Computed values

We ran DFT (r2SCAN) on NbRu2Pd (P4/mmm) and found that its average QTAIM atomic volume of Nb is 12.2 Å^3, its average QTAIM atomic volume of Ru is 15.6 Å^3 and its average QTAIM atomic volume of Pd is 15.4 Å^3.
When SrCoPuO6 (P-31c) is calculated with r2SCAN+U, the magnitude of C_Q(Co) is 16.2 MHz, the highest Co NQR frequency is 3.47 MHz, the zz component of the O electric-field-gradient tensor in its principal axis system is -6.25 ×10²¹ V/m², the quadrupole asymmetry parameter for oxygen is 0.88, the magnitude of C_Q(O) is 3.87 MHz and the highest O NQR frequency is 1.04 MHz.